DFT results

We ran DD-RSH-CAM on interstitial sodium (Naᵢ) in yttrium aluminum garnet (Y₃Al₅O₁₂) (remark: a lower state may be missing; the carriers may be the host's own; a further charge may be stable; this method missed its lab check) and found that its highest thermodynamically stable charge state is 1 e and its lowest stable defect charge state is 0.00 e.
When a substitutional barium impurity at the zirconium site (Ba(Zr)) in m-zirconium dioxide is calculated with r2SCAN with HSE06 band edges (remark: a charge may not be stable; the carriers may be the host's own; a further charge may be stable), the highest thermodynamically stable charge state is 2 e.
When a substitutional fluorine impurity at the nitrogen site (F(N)) in h-boron nitride (P6₃/mmc, No. 194) is calculated with HSE, the highest thermodynamically stable charge state is 2 e and the lowest stable defect charge state is -1 e.
We ran HSE on a substitutional carbon impurity at the nitrogen site (C(N)) in β-silicon nitride (2c Wyckoff site, 3 Si neighbors, mean distance 1.73 Å) (remark: not checked against measurements) and found that its highest thermodynamically stable charge state is 1 e and its lowest stable defect charge state is -1 e.
We ran DD-RSH-CAM on a substitutional chromium impurity at the molybdenum site (Cr(Mo)) in rhombohedral molybdenum disulphide (remark: this method missed its lab check) and found that its highest thermodynamically stable charge state is 0.00 e.
When a substitutional arsenic impurity at the hafnium site (As(Hf)) in monoclinic ordered Hf₀.₅Zr₀.₅O₂ (P2₁, No. 4) (alloy with ordered site occupancies) is calculated with DD-RSH-CAM (remark: this method missed its lab check), the highest thermodynamically stable charge state is 1 e and the lowest stable defect charge state is -1 e.
We ran r2SCAN with HSE06 band edges on interstitial B in cubic SrTiO3 (Pm-3m) (remark: a lower state may be missing) and found that its highest thermodynamically stable charge state is 3 e and its lowest stable defect charge state is 0.00 e.
We ran HSE on a substitutional chromium impurity at the scandium site (Cr(Sc)) in monoclinic ordered Sc₀.₁₂₅Al₀.₈₇₅N (Cm, No. 8) (alloy with ordered site occupancies) (remark: this method missed its lab check) and found that its highest thermodynamically stable charge state is 2 e.